Simulation summary

With r2SCAN+rVV10, we obtain for CoCp2 adsorbed on bare AlN(10-10) (coverage 1.08 per nm², intact) (remark: partly dissociated, with a bond stretched by over 18%; at best metastable, as a reacted form is lower in r2SCAN+rVV10) a net Bader charge on the adsorbate of -0.74 e, a vacuum level shift on adsorption of -0.61 eV and a magnitude of the adsorbate's Hirshfeld spin moment of 0.96 μB. Calculations on an O atom (bonded to 2 Ga and 1 Zn; 3.22 Å from the defect) at interstitial H (charge -1; as a hydroxyl; nearest metals In at 2.6 Å, Ga at 2.6 Å, In at 2.6 Å, In at 2.6 Å and Ga at 2.9 Å) in non-crystalline In–Ga–Zn oxide with [In]:[Ga]:[Zn] = 3:2:1 with DFT-r2SCAN (remark: such values missed their lab check; a learned potential made the glass; it may ionize in a larger cell; metals trap two of the electrons, and in HSE06 such forms are almost never as stable as charge +1) yield a quadrupole coupling C_Q of ¹⁷O of 5.70 MHz and a field-gradient asymmetry η of 0.68. Calculations on the V_B–Cl complex in HfB2 (hafnium diboride) (P6/mmm) (Cl next to 1 B, including the vacancy's formation, Cl taken from HCl with release of H2, removed B referred to the pure element) with RPBE on rescaled r2SCAN geometries (remark: not checked against measurements) yield a solution energy (without zero-point energy) of 9.95 eV and a solution energy (with zero-point energy from r2SCAN) of 9.97 eV. With B3LYP-D4/C-PCM, we obtain for the first transition state in the aqueous cleavage of the Si-H bond of SiH(CH3)2-H (a cluster model of hydrogen-rich SiC or SiCO) by OH⁻ (3 further explicit waters, etchant at 1 mol/L, associative path; at this point: Si-O forms) a Si-H distance (bond to the leaving group) of 1.493 Å, a magnitude of the imaginary frequency of 121 cm-1, a Si-O distance (forming bond) of 2.258 Å and an angle between the forming bond and the bond to the leaving group of 79 degrees. With binary-encounter-Bethe (BEB) theory on G0W0 levels//ωB97X-D3(BJ), we obtain for gaseous i-C3F7CN (name: heptafluoroisobutyronitrile) (remark: not checked against measurements) a total electron-impact ionization cross section at 15 eV of 0.116 Å², a total electron-impact ionization cross section at 20 eV of 1.64 Å², a total electron-impact ionization cross section at 30 eV of 5.96 Å², a total electron-impact ionization cross section at 50 eV of 11.2 Å², a total electron-impact ionization cross section at 70 eV of 13.6 Å² and a total electron-impact ionization cross section at 100 eV of 14.7 Å². Calculations on Si-site Li in ZrSi2 (zirconium disilicide) (Cmcm) (the lowest of the inequivalent sites) with optB86b-vdW on r2SCAN geometries (remark: not checked against measurements) yield a solution energy (against bulk Li and bulk Si) of 0.39 eV. Calculations on gaseous Ti(NEtMe)2 (name: bis(ethylmethylamido)titanium) with binary-encounter-Bethe (BEB) theory on G0W0 levels//ωB97X-D3(BJ) (remark: not checked against measurements) yield an electron-impact ionization rate coefficient (Maxwellian electrons, kT = 2 eV) of 2.1e-15 m³/s, an electron-impact ionization rate coefficient (Maxwellian electrons, kT = 3 eV) of 1e-14 m³/s, an electron-impact ionization rate coefficient (Maxwellian electrons, kT = 5 eV) of 5.1e-14 m³/s and an electron-impact ionization rate coefficient (Maxwellian electrons, kT = 10 eV) of 2.2e-13 m³/s. With DFT-r2SCAN, we obtain for the complex formed by Ga-site B and a N self-interstitial in α-gallium nitride (charge +3, atom: Ga with 4 N at 1.90 to 2.45 Å, 3.3 Å from the defect) a Bader charge of Ga (ground state) of 1.57 e and a change in the Bader charge of Ga (from the perfect crystal) of -0.04 e. Calculations on Mg on Ga's site next to Si on Ga's site in zinc-blende GaAs (F-43m) (charge 0, Cs symmetry, local vibrational mode: the highest of 6) with HSE06 at r2SCAN's lattice yield a harmonic wavenumber (64-site cell, one k-point) of 401 cm-1. Calculations on the reaction Co(iPr-amd)2* → Co(CH3CH(CH3)NC(CH2)NCH(CH3)CH3)(iPr-amd)* + H* on Si-terminated CoSi2(111) precovered with 6.1 Co per nm² (1.49 nm² cell, iPr-amd: N,N'-diisopropylacetamidinate) with harmonic transition-state theory on r2SCAN+rVV10//rev-vdW-DF2 (remark: the same calculation in rev-vdW-DF2 missed its lab check on clean surfaces' barriers; the program warned about an electronic state; may include the slab's own magnetism; may be too fast, as any rise to the separated fragments isn't counted; may be bound too weakly, as this method favours another spin) yield a log10 of the forward rate constant in s⁻¹ (200 °C) of 4.0, a log10 of the forward rate constant in s⁻¹ (300 °C) of 5.3 and a log10 of the forward rate constant in s⁻¹ (400 °C) of 6.2. With RPBE on r2SCAN geometries, we obtain for one impact of a neutral 35 eV Ar atom on monoclinic HfO2(-111) after fluorination to a coverage of 18.3 F/nm² (incident along the normal, aimed at a point 0.1 Å from the highest atom, which is F, on a line that passes 0.08 Å from F 1.8 Å above the top and 0.69 Å from Hf at the top, slab at 0 K) (remark: not checked against measurements; one trajectory, not a mean) a lasting energy change (of the relaxed slab and whatever left it, at rest, over the untouched slab and the free projectile) of 7.43 eV. With DD-r2SCAN, we obtain for the complex formed by Zr-site Nb and Zr-site Sr in monoclinic zirconia (P2_1/c) (in its lowest form at each charge) (remark: the pair may not be bound; the supercell may bias an open shell's anisotropy; not checked against measurements) a slope of the formation energy with tensile biaxial strain in the (001) plane (charge -3, Fermi level at the valence band top) of -365 meV/% and a slope of the formation energy with tensile strain under uniaxial stress along [100] (charge -3, Fermi level at the valence band top) of -208 meV/%. With LAK on r2SCAN geometries, we obtain for an O atom (neighbours Zn at 1.92 Å (which has 4 O), In at 2.05 Å (5 O), In at 2.12 Å (5 O); 2.47 Å from the defect) at an O vacancy (charge +2; the missing O was bonded to 3 In; nearest metals In at 2.2 Å, In at 2.4 Å, In at 2.7 Å, Zn at 2.9 Å and In at 3.4 Å) in In-Zn-O in the amorphous phase (In:Zn at. ratio 5:1) (remark: such values missed their lab check; a learned potential made the glass; the sign means little, as η is near 1) a quadrupole coupling C_Q of ¹⁷O of 2.47 MHz and a field-gradient asymmetry η of 0.98. Calculations on iridium (100) surface, bare before adsorption, with 10.2 × 10¹⁴ N atoms/cm² adsorbed (1.18 nm² cell) with rev-vdW-DF2//r2SCAN+rVV10 (remark: a rebuilt layer, which a real surface needn't reach; r2SCAN+rVV10 missed its lab check on level shifts) yield a work function of 5.86 eV and a change in work function from the unmodified surface of 0.06 eV. Calculations on a near-interface O vacancy with incorporated H in the SiO2/Si(001) stack (5.3 Å into the amorphous SiO2 from interface 1) with DFT-HSE06 (remark: one site in one model; this method missed its lab check) yield an isotropic Si-29 hyperfine coupling of the atom with the most spin (charge state 0) of -1141.4 MHz. With HSE06 ΔSCF on r2SCAN geometries, we obtain for the O atom (of those within 4 Å) whose 1s level changes most at an O vacancy holding one H (charge +1) in amorphous In-Zn oxide (In:Zn = 1:2) (remark: not checked against measurements; a learned potential made the glass; some sites include a lasting rearrangement of the glass) a scatter (1σ) of the core-level O 1s binding-energy shift (over 21 sites) of 0.30 eV. With LAK on r2SCAN geometries, we obtain for an In atom (neighbours O at 2.08, 2.14, 2.24 and 2.28 Å; H at 1.87 Å; nearest metal In at 3.12 Å; 1.87 Å from the defect) at an O vacancy holding one H (charge +1; as H on metal; the missing O was bonded to 3 In and 1 Zn; nearest metals In at 2.2 Å, In at 2.3 Å, Zn at 2.7 Å, In at 2.7 Å and Zn at 3.6 Å) in non-crystalline In–Ga–Zn oxide with [In]:[Ga]:[Zn] = 10:1:1 (remark: such values missed their lab check, which had only other elements; a learned potential made the glass) a quadrupole coupling C_Q of ¹¹⁵In of 138 MHz and a field-gradient asymmetry η of 0.59. With r2SCAN with semicore states, we obtain for an O atom (bonded to 2 In and 1 Zn at 1.89 to 2.12 Å) in non-crystalline In–Ga–Zn oxide with [In]:[Ga]:[Zn] = 5:1:3 (defect-free, quenched sample 5) (remark: such values missed their lab check; a learned potential made the glass) a quadrupole coupling C_Q of ¹⁷O of 4.27 MHz. Calculations on an O atom (of a hydroxyl; neighbours Ga at 1.87 Å (which has 4 O), In at 2.24 Å (6 O), Zn at 2.49 Å (4 O); H at 0.973 Å; 0.97 Å from the defect) at interstitial H (charge +1; as a hydroxyl; nearest metals Ga at 2.3 Å, Ga at 2.6 Å, In at 2.7 Å, Zn at 3.0 Å and Ga at 3.2 Å) in non-crystalline In–Ga–Zn oxide with [In]:[Ga]:[Zn] = 1:4:1 with HSE06 ΔSCF on r2SCAN geometries (remark: a learned potential made the glass; without the cell's charged background, about 0.2 eV higher per unit of positive charge) yield a core-level O 1s binding-energy shift (relative to its element's mean in the defect-free film) of 2.21 eV. Calculations on a Zn atom (neighbours O at 1.91, 1.97, 2.04 and 2.06 Å; nearest metal Zn at 2.89 Å; 3.25 Å from the defect) at interstitial H (charge +1; as a hydroxyl; nearest metals Zn at 2.4 Å, In at 2.6 Å, In at 2.8 Å, In at 2.9 Å and In at 3.0 Å) in In-Zn-O in the amorphous phase (In:Zn at. ratio 2:1) with DFT-r2SCAN (remark: not checked against measurements; a learned potential made the glass; the structure isn't a minimum in HSE06; without the cell's charged background, about 0.2 eV higher per unit of positive charge; with the core hole its sign may differ) yield an initial-state Zn 1s binding-energy shift (relative to its element's mean in the defect-free film) of 0.62 eV and an initial-state Zn 1s binding-energy shift (relative to the same atom without the defect) of 0.32 eV. Calculations on interstitial O near the interface of SiO2 on 4H-SiC(1-100) (1.8 Å into the 4H-SiC from interface 2, bonded to 1 C + 1 Si at charge +2, bonded to 3 Si at charge -2) with DFT-HSE06 (remark: one site in one model; one charge is only metastable; includes a wider rearrangement of the stack; the defect moves or rebonds away from this site; this method missed its lab check) yield a transition level above valence band of amorphous SiO2 (+1/0) of 1.99 eV, a transition level below conduction band of amorphous SiO2 (+1/0) of 5.48 eV, a transition level above valence band of 4H-SiC (0/-1) of 5.12 eV, a transition level below conduction band of 4H-SiC (0/-1) of -1.98 eV, a transition level above valence band of amorphous SiO2 (0/-1) of 7.61 eV and a transition level below conduction band of amorphous SiO2 (0/-1) of -0.14 eV. Calculations on an ordered monolayer of the carboxylic acid C13H23F3O2 (R-COOH → RCOO* + ½ H2, R = 12,12,12-trifluorododecyl) on adsorbate-free Cu(100) surface (3.94 molecules per nm², 1 per cell) with BEEF-vdW on rev-vdW-DF2 geometries (remark: this kind of calculation missed its lab check; such changes were mostly too negative) yield a change in work function on coating of 0.55 eV. Calculations on an O atom (neighbours Ga at 1.78 Å (which has 4 O), Ga at 1.83 Å (4 O), Zn at 2.05 Å (4 O); 2.4 Å from the defect) at interstitial H (charge -1; as H on metal; nearest metals Zn at 1.7 Å, Zn at 1.7 Å, Ga at 2.6 Å, Ga at 3.0 Å and Zn at 3.6 Å) in non-crystalline In–Ga–Zn oxide with [In]:[Ga]:[Zn] = 1:3:2 with r2SCAN ΔSCF (remark: not checked against measurements; a learned potential made the glass; usually not the lowest form at this charge; without the cell's charged background, about 0.2 eV higher per unit of positive charge) yield a core-level O 1s binding-energy shift (relative to its element's mean in the defect-free film) of 0.31 eV. Calculations on an O atom (bonded to 1 Ga and 3 Zn; to 1 Ga and 2 Zn without the defect; 3.00 Å from the defect) at interstitial H (charge -1; as H on metal; nearest metals Ga at 1.5 Å, Ga at 2.6 Å, Zn at 2.9 Å, Zn at 3.0 Å and Ga at 3.1 Å) in Ga-Zn-O in the amorphous phase (Ga:Zn at. ratio 1:2) with DFT-r2SCAN (remark: such values missed their lab check; a learned potential made the glass; usually not the lowest form at this charge; includes a lasting rearrangement of the glass) yield a quadrupole coupling C_Q of ¹⁷O of -3.00 MHz and a field-gradient asymmetry η of 0.67.